Calculated properties

GaInSSe, two-dimensional (2D) nanosheet, +1% biaxial strain in its plane
functional: GGA-PBEsol
E_vac − E_CBM: 4.6 eV